formula & symmetry & case & theory & remark & result \\
\hline
rocksalt-structured ZnO with 8.33% of its cation sites taken by Na and 8.33% by Al & - & stress-free, one quasi-random Zn40Na4Al4O48 cell & r2SCAN+rVV10 & - & cell volume per cation 19.19 Å3 \\
α-cristobalite SiO$_{2}$(101) surface with 4.9 single silanol groups per nm² & - & band of the O-H stretch of weakly hydrogen-bonded OH bonded to Si (the lower in wavenumber of 2 such; one mode per cell) at the reacting site before the step Mg-O-H* + Hf(NMe2)4 → Mg-O-Hf(NMe2)3* + HNMe2 (earlier: MgCp2 binds at O-H and loses Cp as CpH, then H2O replaces the grafted group's Cp with OH, releasing CpH), 1.6 nm² cell & rev-vdW-DF2 & such values missed their lab check in r2SCAN+rVV10; other bonds also changed, which the equation doesn't show & harmonic vibrational frequency 3490 1/cm \\
zircon-type ZrSiO$_{4}$ & - & hydrogen–lanthanum complex (H$_{i}$–La$_{Zr}$), in its lowest form at each charge & r²SCAN & not checked against measurements & lowest principal value of the force dipole tensor at defect charge q = 0 (positive when it dilates the crystal) 22.8 eV; intermediate eigenvalue of the elastic dipole tensor in charge state 0 (positive for lattice expansion) 25.8 eV; maximum eigenvalue of the elastic dipole tensor P$_{ij}$ for q = 0 (positive = expansive) 30.2 eV \\
amorphous In-Ga-Zn oxide (In:Ga:Zn = 1:3:2) & - & Zn atom (with a share of the trapped electrons; neighbours O at 1.94, 1.99 and 2.08 Å; nearest metal Zn at 2.43 Å; 4.3 Å from the defect) at an O vacancy holding one H (charge -1; as H on metal; the missing O was bonded to 2 Ga and 2 Zn; nearest metals Ga at 1.8 Å, Zn at 2.2 Å, Ga at 2.4 Å, Zn at 3.3 Å and Ga at 3.6 Å) & r²SCAN & a learned potential made the glass; metals trap two of the electrons, and in HSE06 such forms are almost never as stable as charge +1 & Δn$_{s}$ in the atomic sphere relative to the same atom without the defect 0.06 \\
O vacancy with 2 La in place of 2 Hf beside it near the interface of orthorhombic HfO2(100) on amorphous SiO2 & - & 0.3 Å into the orthorhombic HfO2 from interface 1 & HSE06 & one site in one model; a metastable level; involves a charge at which the stack's own anions bond to each other; this method missed its lab check & (+2/+1) charge transition level above the VBM of orthorhombic HfO$_{2}$ 1.58 eV \\
monoclinic HfO$_{2}$ & P2$_{1}$/c & lanthanum–indium complex (La$_{Hf}$–In$_{Hf}$), charge -1, spin 1/2, about C1 symmetry, nucleus: La with 7 O at 2.24 to 2.48 Å, part of the defect, 4.42 Å from the atom with the most spin & HSE06 & this charge is never the stable one; the isotropic part lacks core polarization & ¹³⁹La isotropic hyperfine coupling constant 139 MHz; lanthanum-139 axial hyperfine parameter b (with A∥ = a + 2b) 36.4 MHz \\
bare, unpassivated amorphous Al$_{2}$O$_{3}$ & - & surface Al atom (bonded to 5 O; 3.0 Å below the adsorbate-free surface's top heavy atom) beside reacted InMe3 (split into C2H6In (on O) and CH3 (on Al)), coverage 0.90 per nm² & r2SCAN ΔSCF on r2SCAN+rVV10 geometries & its lab check passed, but had no case like this; one small patch, and a learned potential made the glass; its calibration, in a metal, may not carry over; other products may be lower & Al 2p3/2 binding energy (referenced to the vacuum level of the adsorbate-free surface, calibrated to one measured line) 80.03 eV \\
pristine AlN(10-10) & - & ordered monolayer of the carboxylic acid C12H22O2 (R-COOH → RCOO* + H*, R = undec-10-enyl, H* on a surface anion) & rev-vdW-DF2 & this kind of calculation missed its lab check & surface density that minimises the energy per adsorbed molecule (2.59, 3.24 and 4.32 compared) 3.24 molecules/nm² \\
amorphous oxide with a metal composition of In:Ga:Zn = 2:1:2 & - & O atom (bonded to 2 In and 2 Zn; 3.29 Å from the defect) at an O vacancy holding two H (charge +2; as one H on metal and a hydroxyl; the missing O was bonded to 2 In and 1 Zn; nearest metals In at 1.8 Å, Zn at 2.5 Å, Zn at 2.7 Å, In at 2.8 Å and Zn at 3.2 Å) & r²SCAN & not checked against measurements; a learned potential made the glass; the structure isn't a minimum in HSE06; includes a lasting rearrangement of the glass; without the cell's charged background, about 0.2 eV higher per unit of positive charge; with the core hole its sign may differ & initial-state contribution to the O 1s binding energy shift from the average over O atoms in the defect-free film 0.12 eV; change in the atom's initial-state O 1s binding energy on introducing the defect 0.08 eV \\
bixbyite In$_{2}$O$_{3}$ & - & interstitial silicon atom (Si$_{i}$), charge +4, no free-carrier scattering, 1e20 defects/cm³, 300 K, relaxation-time approximation & PBEsol (partly with r2SCAN force constants) + T-matrix and Boltzmann transport & the same calculation in r2SCAN missed its lab check on dopants that give free carriers; the defect's scattering is probably a little low & ν at 50% cumulative κ$_{L}$ 1.1 THz; phonon MFP at 50% thermal conductivity accumulation 170 nm \\
amorphous oxide with a metal composition of In:Ga:Zn = 1:1:4 & - & Zn atom (bonded to 3 O; to 4 O without the defect; 1.79 Å from the defect) at an O vacancy holding one H (charge -1; as H on metal; the missing O was bonded to 1 In and 2 Zn; nearest metals Zn at 1.6 Å, Zn at 1.8 Å, In at 1.8 Å, In at 2.8 Å and Zn at 2.8 Å) & LAK on r2SCAN geometries & such values missed their lab check; a learned potential made the glass; metals trap two of the electrons, and in HSE06 such forms are almost never as stable as charge +1 & C_Q (e²qQ/h) of ⁶⁷Zn 15.9 MHz \\
interstitial O at the coincidence interface of Al-terminated θ-CuAl2(001) with O-terminated α-quartz SiO2(0001) & - & one solute atom per 1.08 nm², matched at 3:5 surface cells, rotated by 15°, SiO2 strained by 3.5% and -0.4% & PBEsol & the same calculation in r2SCAN missed its lab check; an idealized interface, with no sites tried inside the SiO2; the partner has distorted; the conductor would break within itself first; the fracture surfaces are metastable; the bare oxygen-rich face may have a lower form & solute-induced change in the work of separation per solute atom in the Rice-Wang model, solute on the CuAl$_{2}$ side after fracture (negative = embrittling) 0.29 eV \\
TaN & P-62m & interstitial Be & r²SCAN & not checked against measurements; may not be converged with the cell's size & solution energy of Be relative to bulk Be 4.89 eV \\
a-Ga-Zn-O (cation ratio Ga:Zn = 2:1) & - & Ga atom (bonded to 4 O; 2.42 Å from the defect) at an O vacancy holding two H (charge +2; as one H on metal and a hydroxyl; the missing O was bonded to 2 Ga and 2 Zn; nearest metals Ga at 1.9 Å, Zn at 1.9 Å, Ga at 2.4 Å, Zn at 2.5 Å and Zn at 3.3 Å) & LAK on r2SCAN geometries & such values missed their lab check; a learned potential made the glass & quadrupole interaction constant C_Q of the ⁷¹Ga nucleus 22.5 MHz \\
wurtzite GaN & - & silicon–beryllium complex (Si$_{Ga}$–Be$_{Ga}$), charge 0, atom: Si with 4 N at 1.75 to 1.81 Å, part of the defect & PBEsol ΔSCF on r2SCAN geometries & such values missed their lab check; the frozen core may make Si's shifts 10 to 20% too large & Si 2p core-level binding energy shift relative to substitutional Si on the Ga site in charge state +1 -0.51 eV \\
bare (110)-oriented tungsten surface & - & C atom (bonded to H, 2 C and Ru; one of 5 alike) of intact adsorbed RuCpEt(CO)2, coverage 0.88 per nm² & PBEsol ΔSCF on r2SCAN+rVV10 geometries & not checked against measurements; a charge-transfer final state, so the main line may lie higher & core-level C 1s binding-energy shift (relative to C bonded to H, 2 C and Ru in gaseous RuCpEt(CO)2, after adding the adsorbate-free surface's work function) -0.95 eV \\
ZrB$_{2}$ & P6/mmm & vacancy-mediated chromium diffusion, on Zr's site, paired with a vacancy of Zr & r²SCAN & this method missed its lab check; may not be converged with the cell's size & diffusion activation energy at constant vacancy concentration 5.00 eV \\
monoclinic ZrO$_{2}$ & - & vacancy–niobium complex (V$_{O}$–Nb$_{Zr}$), charge 0, spin 1/2, on the O site with 4 Zr at a mean 2.21 Å, about C1 symmetry, nucleus: Nb with 6 O at 2.04 to 2.26 Å, part of the defect and with the most spin & HSE06 & - & net unpaired spin inside the atomic Voronoi polyhedron 0.795 electrons; s contribution to the site's PAW-sphere spin magnetisation 0.007 electrons; spin-up minus spin-down p occupation in the atom's PAW sphere 0.008 electrons; d-orbital spin population in the atom's PAW sphere 0.727 electrons \\
amorphous In-Ga oxide (In:Ga = 1:2) & - & O atom (bonded to 1 In and 2 Ga; to 2 In and 2 Ga without the defect; 2.40 Å from the defect) at interstitial H (charge -1; as H on metal; nearest metals In at 1.7 Å, In at 2.3 Å, Ga at 3.0 Å, In at 3.1 Å and Ga at 3.1 Å) & LAK on r2SCAN geometries & such values missed their lab check; a learned potential made the glass; usually not the lowest form at this charge & ¹⁷O C_Q -3.21 MHz \\
zinc-blende GaAs & F-43m & F on As's site, charge 0, C2v symmetry & HSE06 at r2SCAN's lattice & - & mean F–Ga distance over 2 neighbors of the defect F atom in a 64-site cell with one k-point 2.039 Å \\
SiH$_{4}$* decomposition to SiH$_{3}$* and H* on the (111) face of iridium carrying 1.9 acetylacetonate groups per square nanometer & - & 1.61 nm² cell, acac: acetylacetonate & r2SCAN+rVV10//rev-vdW-DF2 & not checked against measurements; an adsorbed state may be short-lived; it may split as it lands; a bond is so stretched that an adsorbate may be little more than its pieces & reaction energy relative to isolated adsorbed species, without coadsorbate interactions -2.69 eV \\
clean amorphous InGaZnO$_{4}$ after addition of HCl at 1.7 nm⁻² & - & recoil ejection of Cl from the surface, kick along the outward normal to the Cl atom, which has 1 Cl-Ga bond to the surface and lies 0.61 Å below the highest atom, 1.16 nm² cell at 0 K & HSE06 on r2SCAN geometries & not checked against measurements; a learned potential made the glass & rigid dissociation energy for loss of neutral Cl (no atoms relaxed) 4.39 eV \\
short-circuited Rh(111)/Hf$_{0.5}$Zr$_{0.5}$O$_{2}$(111)/Rh(111) capacitor with the film in the ferroelectric Pca2_1 phase & - & 6 cation planes thick, ordered alloy, fcc Rh strained to fit the film, abrupt single-domain model, polarization counted from cubic fluorite, with 1/2 O removed and 1/2 F added for each outermost cation at its top interface, polarized away from the top interface & PBEsol on r2SCAN+rVV10 geometries & the same calculation in HSE06 missed its lab check & n-type SBH (polarization away from the interface) 1.50 eV; electron Schottky barrier height with polarization pointing toward the interface 1.89 eV; hole Schottky barrier height with polarization pointing away from the interface 2.49 eV; Φ$_{p}$ (P pointing toward the interface) 2.11 eV \\
cristobalite-like GeSe$_{2}$ & I-42d & substitutional platinum on the germanium site (Pt$_{Ge}$) & DD-RSH-CAM & spin-orbit coupling matters here, and is left out; less sure for a partly filled d or f shell; a lower state may be missing & (+/0) defect level above the top of the valence band 0.31 eV; donor ionization energy (+/0) 2.54 eV; acceptor ionization energy (0/-) 1.13 eV; (0/-) defect level below the bottom of the conduction band 1.72 eV \\